BaSrAuAg (F-43m); PET-OMat-S (machine-learned potential); longitudinal sound velocity v$_{l}$ (polycrystalline): 2.496 km s⁻¹; transverse wave speed c$_{T}$ in a polycrystalline solid: 1.259 km s⁻¹; Debye temperature Θ$_{D}$ from the average sound velocity: 132.5 K
AcLa$_{2}$Na$_{3}$Te$_{6}$ (C2/m); DFT-PBEsol; longitudinal sound velocity v$_{l}$ (polycrystalline): 3.005 km s⁻¹; transverse wave speed c$_{T}$ in a polycrystalline solid: 1.700 km s⁻¹; Debye temperature Θ$_{D}$ from the average sound velocity: 173.4 K